DFT results

At the r2SCAN on r2SCAN+rVV10 geometries level, a slab model of the orthorhombic Pca21 ZrO2 (001) surface (free-standing, 6 cation layers) (polar c axis, 1 × 2 in-plane cell, 2 OH⁻/H⁺ pairs (OH⁻ added to the positive face, H⁺ to the negative face), Ta_Zr and N_O co-doping at 1 and 1 per 53 Å² cell, dopants at the negative face in its outermost cation layer) (remark: the same calculation in r2SCAN+rVV10 missed its lab check) shows a segregation energy from the film's middle (negative if favorable) of -1.060 eV per Ta.